alpha-cristobalite SiO2 (101) surface carrying 4.9 × 10¹⁴ single silanols/cm², band of the bend of OH bonded to La and Si (mixed with the Si-O stretch of OH bonded to La and Si; the 2nd highest in wavenumber of 3 such; one mode per cell) at the reacting site after the step La-O-H* + HfCl4 → La-O-HfCl3* + HCl (earlier: LaCp3 binds at O-H and loses Cp as CpH, then H2O replaces the grafted group's Cp with OH, releasing CpH (twice)), lateral cell size 1.6 nm² / r2SCAN+rVV10 (remark: the product may have lower forms) / contrib. of named motion to band 54 %